DFT results

the reaction 2 MoOCl3(g) + 4 HI(g) → Mo(s) + MoO2Cl2(g) + 2 I2(g) + 4 HCl(g)
functional: r2SCAN+rVV10//rev-vdW-DF2
remark: this method missed its lab check, putting depositions too far uphill
ZPE-uncorrected reaction energy (electronic energies only): 0.82 eV
Δ_rG at 200 °C, p_i = 1 bar for every gas: 0.70 eV
Δ_rG at 300 °C, p_i = 1 bar for every gas: 0.66 eV
Δ_rG at 400 °C, p_i = 1 bar for every gas: 0.62 eV